{"formula": "Ta3TiZn2Si2", "sg": "Fmm2", "xc": "PBEsol", "avg. distance from Ta to its 12 NNs [Å]": 2.776}
{"formula": "monoclinic Al9Ta2Ti", "sg": "C2/m", "xc": "r²SCAN", "avg. distance from Ta to its 12 NNs [Å]": 2.816}
{"formula": "monoclinic Ga9Ta2Zr", "sg": "C2/m", "xc": "PBEsol", "avg. distance from Ta to its 12 NNs [Å]": 2.832}
{"formula": "orthorhombic Zn2Ti3TaSi2", "sg": "Fmm2", "xc": "PBEsol", "avg. distance from Ta to its 12 NNs [Å]": 2.750}